Computed values

Within r²SCAN ΔSCF, an In atom (with a share of the trapped electrons; neighbours O at 2.14, 2.17, 2.18 and 2.23 Å; nearest metal In at 2.70 Å; 1.75 Å from the defect) at an O vacancy (charge 0; the missing O was bonded to 2 In and 1 Zn; nearest metals In at 1.8 Å, In at 1.8 Å, Zn at 2.9 Å, Zn at 3.4 Å and Ga at 3.6 Å) in non-crystalline InGaZnO₄ (remark: not checked against measurements; a learned potential made the glass) is found to have a core-level In 3d binding-energy shift (relative to its element's mean in the defect-free film) of -0.68 eV.